{"compound": "ordered Sn0.5Si0.5Se2", "space_group": "P-42c", "method": "r²SCAN+rVV10", "B/G": 2.19, "compressional wave velocity [km/s]": 3.21, "speed of sound (transverse waves) [km/s]": 1.71, "mean sound velocity v_m [km/s]": 1.91, "T_D [K]": 188, "minimum lattice contribution to the thermal conductivity [W/m-K]": 0.40}
{"compound": "Ca2Rh4GaSn3", "space_group": "P-4m2", "method": "r2SCAN", "remark": "metallic, and in good metals electrons carry most of the heat", "B/G": 4.38, "compressional wave velocity [km/s]": 4.33, "speed of sound (transverse waves) [km/s]": 1.81, "mean sound velocity v_m [km/s]": 2.05, "T_D [K]": 223, "minimum lattice contribution to the thermal conductivity [W/m-K]": 0.59}
{"compound": "Au5Zn2Al2", "space_group": "C2/m", "method": "r2SCAN", "remark": "metallic, and in good metals electrons carry most of the heat", "B/G": 6.63, "compressional wave velocity [km/s]": 3.34, "speed of sound (transverse waves) [km/s]": 1.18, "mean sound velocity v_m [km/s]": 1.35, "T_D [K]": 157, "minimum lattice contribution to the thermal conductivity [W/m-K]": 0.49}
{"compound": "La3Mg3AuIn2", "space_group": "P-62m", "method": "r2SCAN", "remark": "metallic, and in good metals electrons carry most of the heat", "B/G": 2.26, "compressional wave velocity [km/s]": 3.66, "speed of sound (transverse waves) [km/s]": 1.93, "mean sound velocity v_m [km/s]": 2.16, "T_D [K]": 212, "minimum lattice contribution to the thermal conductivity [W/m-K]": 0.46}
{"compound": "C8H11Cl2CuN2", "space_group": "P-1", "method": "r²SCAN+rVV10", "B/G": 2.15, "compressional wave velocity [km/s]": 3.94, "speed of sound (transverse waves) [km/s]": 2.11, "mean sound velocity v_m [km/s]": 2.36, "T_D [K]": 326, "minimum lattice contribution to the thermal conductivity [W/m-K]": 0.98}
{"compound": "Au4GaSn5", "space_group": "Immm", "method": "r2SCAN", "remark": "metallic, and in good metals electrons carry most of the heat", "B/G": 4.84, "compressional wave velocity [km/s]": 2.97, "speed of sound (transverse waves) [km/s]": 1.20, "mean sound velocity v_m [km/s]": 1.35, "T_D [K]": 138, "minimum lattice contribution to the thermal conductivity [W/m-K]": 0.35}
{"compound": "Ca10(PO4)6Te", "space_group": "P-3", "method": "r2SCAN", "B/G": 2.04, "compressional wave velocity [km/s]": 6.57, "speed of sound (transverse waves) [km/s]": 3.58, "mean sound velocity v_m [km/s]": 3.99, "T_D [K]": 502, "minimum lattice contribution to the thermal conductivity [W/m-K]": 1.4}
{"compound": "Sm3AlC", "space_group": "Pm-3m", "method": "r2SCAN", "remark": "metallic, and in good metals electrons carry most of the heat", "B/G": 1.32, "compressional wave velocity [km/s]": 4.77, "speed of sound (transverse waves) [km/s]": 2.93, "mean sound velocity v_m [km/s]": 3.24, "T_D [K]": 329, "minimum lattice contribution to the thermal conductivity [W/m-K]": 0.69}